* sinoite (N2OSi2), bismuth at the silicon position, charge 0, spin 1/2, about C1 symmetry, nucleus: Si with 1 O at 1.63 Å and 3 N at 1.68 to 1.72 Å, 4.67 Å from the atom with the most spin: PBEsol on HSE06 geometries spin density integrated over the atom's Voronoi cell 0.004 electrons
* [Ce(C2H7O7P2)(H2O)6]2+ (solvent: water), square antiprismatic, doublet, ligand bound by 2 phosphoryl O, protonated at alcohol O and phosphoryl O ×3; ligand, in any protonation state: 1-hydroxyethane-1,1-diphosphonate: ωB97M-V/SMD//B3LYP-D4 with no outer waters smallest Wiberg bond order of the Ce–O–P bonds to the ligand 0.38, WBI_max(Ce–O_P), ligand phosphoryl O 0.43, lowest Ce–OH2 Wiberg bond index 0.29, highest Wiberg bond index (WBI) between Ce and a coordinated water molecule 0.32
* In-Ga-Zn oxide (amorphous, 2:3:1 metal atomic ratio), Ga atom (bonded to 4 O; 3.57 Å from the defect) at interstitial H (charge -1; as a hydroxyl; nearest metals Ga at 2.1 Å, Ga at 2.3 Å, In at 2.4 Å, Zn at 2.7 Å and Zn at 3.2 Å): DFT-r2SCAN (remark: not checked against measurements; a learned potential made the glass; the structure isn't a minimum in HSE06; metals trap two of the electrons, and in HSE06 such forms are almost never as stable as charge +1; without the cell's charged background, about 0.2 eV higher per unit of positive charge; with the core hole its sign may differ) Ga 1s binding energy shift without final-state effects, relative to the Ga average in the defect-free film 0.04 eV, change in the atom's initial-state Ga 1s binding energy on introducing the defect -0.05 eV
* gallium nitride (GaN), zinc at the gallium position adjacent to beryllium at the gallium position, total magnetic moment 1 μB for q = -1 and 0 μB for q = -2: DFT-r2SCAN (remark: the pair isn't bound at some charges; such values missed their lab check) effective vibrational energy ħΩ of the charge -1 state along the -1/-2 configuration coordinate 30 meV, Franck–Condon relaxation energy in charge state -2 after a vertical transition from charge state -1 0.33 eV, dimensionless Huang–Rhys coupling constant S for the defect relaxing in charge state -2 from its charge -1 geometry 5.9, effective vibrational energy ħΩ of the charge -2 state along the -1/-2 configuration coordinate 42 meV, emission bandwidth at 0 K for electron capture by a center of charge -1 0.36 eV
* bare Ag(111) substrate, ordered monolayer of the carboxylic acid C12H22O2 (R-COOH → RCOO* + ½ H2, R = undec-10-enyl), coverage 3.97 molecules nm⁻², 2 per surface cell: BEEF-vdW on rev-vdW-DF2 geometries (remark: this kind of calculation missed its lab check; such changes were mostly too negative) ΔΦ 0.37 eV
* α-cristobalite SiO2(101) with 4.9 single silanols per nm², O atom (in C7H9O3Ru; bonded to 2 O) of the adsorbed product of the step O-Ru(EtCp)* + O3 → O-Ru(EtCpO3)* (earlier: Ru(EtCp)(dmpd) binds at O-H and loses dmpd as Hdmpd; dmpd = 2,4-dimethylpentadienyl), coverage 0.61 per nm²: PBEsol ΔSCF on r2SCAN+rVV10 geometries (remark: its lab check passed, but had no case like this; the product may have lower forms; less sure, as electrons probably drifted into a level that the hole pulls down) E_B(O 1s) (adsorbate-free surface E_vac = 0, calibrated to one experimental line) 540.18 eV, XPS chemical shift of O 1s from the substrate component 2.24 eV
* In-Ga-Zn oxide (amorphous, 2:1:3 metal atomic ratio), Ga atom (bonded to 4 O; 3.68 Å from the defect) at an O vacancy holding two H (charge +2; as one H on metal and a hydroxyl; the missing O was bonded to 2 In and 2 Zn; nearest metals In at 2.1 Å, In at 2.2 Å, Zn at 2.6 Å, Zn at 3.1 Å and Zn at 3.2 Å): LAK on r2SCAN geometries (remark: such values missed their lab check; a learned potential made the glass) ⁷¹Ga quadrupolar coupling constant C_Q -9.3 MHz
* hydrolysis of the Si–N bond in the silicon nitride cluster model Si(OH)3-NHSiH3 by water in aqueous solution, +2 explicit H2O, pure H2O, associative, not the lowest path found: DLPNO-CCSD(T)/CBS//B3LYP-D4 plus ωB97M-V/SMD solvation (remark: this method missed its lab check; ωB97M-V's Si-N barriers are far below those from measured etch rates) Gibbs free energy barrier at 25 °C (largest rise from the reactants or any preceding minimum) 116.0 kJ mol⁻¹
* Ta36Al24C40 in the amorphous state, melt-quench model: r2SCAN on PBEsol geometries (remark: some light atoms bonded to each other; a learned potential made the glass) DOS at E_F 0.31 states/(eV atom)
* Mo(110) with a (2×1) half-layer of O in threefold hollows, band of the up-and-down vibration of H bonded to three Mo (mixed with the in-plane vibration of H bonded to three Mo; one mode per cell) at the reacting site after the step H2O → OH* + H* (H2O dissociates at a bond to H), slab model with a cell area of 1.1 nm²: r2SCAN+rVV10 (remark: the product may have lower forms) participation of the named motion in the band 57 %
* CF3C(O)CO* dissociation to CC(CF3)O* + O* at the (100) surface of iridium: rev-vdW-DF2 (remark: not checked against measurements) reaction energy relative to isolated adsorbed species, without coadsorbate interactions 0.01 eV
* amorphous phase of WO3, reaction W-O + H2S → W-SH + H-O of one molecule with one W-O bond, local geometry of one site selected for a low transition state: W–O 1.94 Å, W–O–W 105°, 5 O nearest neighbours at the attacked W, 2 W at the leaving O: transition-state theory on r2SCAN+rVV10 (remark: not checked against measurements; a learned potential made the glass; other bonds change too; its cells are open ones, with large voids; may be several orders of magnitude too high; the search is unsure in glasses with a metal; the attacked bond doesn't fully break; no tunnelling or back reaction) log₁₀ of the elementary-step rate constant in s⁻¹ once the molecule has reached the bond, at 25 °C 2.3
* barium tin oxide (BaSnO3) (Pm-3m, #221), cleavage along the (110) plane, cubic perovskite structure, cleavage dividing the atoms of one atomic plane between the two halves, O-terminated on both surfaces: DFT-r2SCAN (remark: this cut was chosen for its relaxed work, and a flat one may break fewer bonds) unrelaxed separation energy at an opening displacement of 1.05 Å 2.216 J/m2, unrelaxed separation energy at an opening displacement of 1.4 Å 2.812 J/m2, unrelaxed separation energy at an opening displacement of 1.9 Å 3.362 J/m2, unrelaxed separation energy at an opening displacement of 2.6 Å 3.746 J/m2, unrelaxed separation energy at an opening displacement of 3.6 Å 3.940 J/m2, rigid separation energy in the large-separation limit 4.018 J/m2
* amorphous In-Ga-Zn oxide (In:Ga:Zn = 5:1:3), O atom (bonded to 1 Ga and 3 Zn; 2.84 Å from the defect) at an O vacancy (charge +2; the missing O was bonded to 2 In and 2 Zn; nearest metals In at 2.1 Å, Zn at 2.4 Å, In at 2.5 Å, Zn at 2.7 Å and Zn at 2.9 Å): HSE06 on r2SCAN geometries (remark: such values missed their lab check; a learned potential made the glass; includes a lasting rearrangement of the glass) ¹⁷O C_Q -1.35 MHz
* C on O's site with added H near the interface of amorphous HfO2 on amorphous InGa3Zn2O8, 1.9 Å into the amorphous InGa3Zn2O8 from interface 1: HISS (remark: one site in one model; includes a wider rearrangement of the stack; an unsure charge correction; the passivant doesn't stay bonded at the defect; not checked against measurements) reaction energy of passivation with H2 as the atomic reservoir, E_F at midgap of amorphous InGa3Zn2O8 (negative if exothermic) -1.84 eV
* plasma-free ALD of Rh metal on Rh(211) with [RhCl(PF3)2]2 and O3, doses: 10 Pa for 2 s then 100 Pa for 10 s, with 5 s purges: a mean-field microkinetic model on optB88-vdW//rev-vdW-DF2 (worse than guessing on published processes) (remark: this model missed its lab check; every site acts as a step edge in the model; crowding rests on a rough rule; saturation is unsure, as dense layers rebuild the surface; unlimited, CVD-like growth from an endless supply of gas, with solid RhO2 favoured) net areal density of Rh atoms added per cycle at 400 °C 18 atoms/nm²
* lone Re adatom on an octahedrally coordinated (1T) HfS2 monolayer: r2SCAN+rVV10 (remark: may depend on the cell and k-mesh) closest S separation at the energetically most favourable adsorption site 2.28 Å, adsorption height at the most stable site, measured from the clean surface's topmost atom 0.59 Å, Bader charge at the lowest-energy site 0.37 e, abs(μ_spin) on the adatom (Hirshfeld, lowest site) 0.78 μB
* indium phosphide (InP), phosphorus antisite on the indium site adjacent to beryllium at the indium position, lowest-energy configuration for each charge state: DD-r2SCAN relaxation volume ΔV_rel of the +1 charge state, Fermi energy at the valence band edge -38.0 Å³, Ω_rel for q = +1 with E_F at the conduction-band minimum -24.0 Å³, minimum dE_f/dε over defect orientations for biaxial tensile strain in the (001) plane, q = +1, E_F at the VBM 152 meV/%, max. slope of formation energy vs. (001) biaxial tensile strain across orientational variants of the defect, q = +1, E_F = VBM 157 meV/%, rate of change of the formation energy with uniaxial-stress tensile strain along [110], q = +1, Fermi energy at the valence band edge, lowest value over orientations 70 meV/%, strain coefficient of the formation energy (tension positive) for uniaxial loading along [110] with free lateral relaxation, most positive over orientations, charge +1, Fermi level at E_V 83 meV/%
* silicon vacancy near the interface of HfO2/SiO2 on the (110) surface of Si, 6.5 Å into the Si from interface 4, the lower (110) face of Si against SiO2, at a site bonded to 4 Si: DFT-HSE06 (remark: one site in one model) net spin moment, q = +2 0.00 μB, shortest Si···Si separation across the vacancy, charge state +2 3.14 Å
* S on Si's site near the interface of SiO2 on Si(001) (model 3), at a depth of 3.7 Å in the Si from interface 1: DFT-HSE06 (remark: one site in one model; shallow levels aren't counted) q(E_F = E_VBM), Si 1 e, stable charge state with the Fermi level at the conduction band minimum of Si 0.00 e
* first transition state in the aqueous cleavage of the Si-O bond of Si-OH at a corner of the cube Si8O12, whose other corners bear H (a cluster model of SiO2) by acid hydrolysis with H3O⁺, 3 further explicit waters, etchant at 1 mol/L, associative path; at this point: Si-O forms and 2 H transfers: B3LYP-D4/C-PCM Si–O distance to the leaving group 1.679 Å, imaginary frequency magnitude 119 cm^-1, length of the partially formed Si-O bond 2.302 Å, bond angle between the attacking and departing groups 77 °
* molybdenum nitride (MoN) (Pnma, #62), sodium diffusion by exchange with a vacancy, Mo-site substitution plus Mo vacancy, b < c < a cell convention: DFT-r2SCAN (remark: not checked against measurements; the perfect host can distort, which makes this less sure; a structure wasn't relaxed in its final electronic state; activation energies built on it missed their lab check) migration energy along [010] 2.77 eV, upper limit of the migration energy within the (100) plane 2.83 eV, upper bound on the barrier to 3D long-range migration, E_m 3.30 eV, highest saddle-point energy for solute jumps, relative to the most stable solute–vacancy pair 1.45 eV
* ordered Mg0.75Cd0.25Te (P-43m, #215), silver at the cadmium position, chemically ordered alloy: DFT-HSE06 nearest-neighbor Ag-Te distance (charge state 0) 2.78 Å, displacement of Ag from the lattice site in charge state 0 0.02 Å, nearest-neighbor Ag-Te distance (charge state -1) 2.81 Å, displacement of Ag from the lattice site in charge state -1 0.01 Å
* 4H-CSi, phosphorus at the carbon position adjacent to fluorine at the carbon position, 4H polytype, charge +1, spin 1/2, on the quasi-cubic site of C and the quasi-cubic site of C, about C1 symmetry, nucleus: Si with 2 C at 1.86 to 1.89 Å, 1 P at 2.24 Å and 1 Si at 2.48 Å, 3.19 Å from the atom with the most spin: DFT-HSE06 spin density integrated over the atom's Voronoi cell 0.074 electrons, atomic s spin population ρ_s (PAW sphere) 0.001 electrons, p-orbital spin population in the atom's PAW sphere 0.008 electrons, integrated d spin density inside the atomic PAW sphere 0.015 electrons
* β-Ga2O3 (C2/m) with Pb on 1.67% of the Ga sites (6.3×10²⁰ cm⁻³), periodic array of neutral dopants, site beside 6 O, at the undoped r2SCAN lattice, site symmetry m, no spin-orbit coupling: TASK on r2SCAN geometries (remark: not checked against measurements; another form is close in energy, and other methods may prefer it) magnetic moment per impurity atom 1 μB, Pb magnetic moment 0.38 μB, moment carried by the atoms neighbouring lead 0.61 μB
* cubic SrTiO3 (Pm-3m), Sc on Ti's site: DFT-HSE06 (remark: not checked against measurements) maximum stable charge state, q_max 1 e, lower end of the stable charge-state range -1 e
* hydroxylated anatase TiO2(001), with 4.7 terminal OH per nm², N atom (in C4H13N2OTi; bonded to 2 C and Ti; one of 2 alike) of the adsorbed product of the step O-Ti(NMe2)3* + OH → O-Ti(NMe2)2(OH)* + NMe2 (earlier: Ti(NMe2)4 binds at O-H and loses NMe2 as HNMe2), coverage 0.78 per nm²: r2SCAN ΔSCF on r2SCAN+rVV10 geometries (remark: its lab check passed, but had no case like this; the real surface's full reconstruction is left out; the product may have lower forms) E_B(N 1s) (adsorbate-free surface E_vac = 0, calibrated to one experimental line) 402.86 eV
* near-interface Hf-O bond (regular, non-defective) in the HfO2/GaAs(110) stack, 1.8 Å into the amorphous HfO2 from interface 1, the upper (110) face of GaAs against HfO2, total charge 0, reaction: Hf-O + H2 → Hf-H + H-O: DFT-r2SCAN (remark: one path at one site in one model; the reactants have a lower arrangement; not checked against measurements) E_IS relative to neutral site + H2(g) 0.51 eV
* aluminum nitride (AlN), potassium at the aluminum position, charge -2, atom: Al with 5 N at 1.92 to 2.19 Å, 4.6 Å from the defect: DFT-r2SCAN net Bader charge on Al in the ground state 2.42 e, Bader charge difference Δq of Al (defective minus pristine crystal) 0.02 e
* m-HfO2, indium at the hafnium position adjacent to fluorine at the oxygen position, charge +1, spin 1/2, on the O site with 3 Hf at a mean 2.08 Å, about C1 symmetry, nucleus: O with 3 Hf at 2.04 to 2.19 Å, 2.77 Å from the atom with the most spin: DD-PBE0 on HSE06 geometries (remark: the sign means little, as η is near 1) ¹⁷O quadrupolar coupling constant C_Q -1.49 MHz
* V_O–F pair near the monoclinic HfO2(001)/amorphous SiO2 heterointerface, within monoclinic HfO2, 0.8 Å away from interface no. 2: TASK (remark: one site in one model; includes a wider rearrangement of the stack; the same calculation in HSE06 missed its lab check) defect level (0/-1) measured from the valence band edge of monoclinic HfO2 5.05 eV
* bare amorphous InGaZnO4, one impact of a neutral 25 eV Ar atom, incident along the normal, on a line that passes 0.86 Å from O 2.0 Å below the top and 1.02 Å from Zn 2.0 Å below the top, slab at 0 K, depths below the host's highest atom, negative above it: r2SCAN molecular dynamics (remark: one trajectory, not a mean; a learned potential made the glass) E_kin,slab(t = 70.7 fs) 11.40 eV, E_kin,slab(t = 88.7 fs) 11.22 eV, E_kin,slab(t = 106.7 fs) 9.31 eV, E_kin,slab(t = 124.7 fs) 8.56 eV, E_kin,slab(t = 142.5 fs) 9.06 eV, E_kin,slab(t = 184.5 fs) 7.64 eV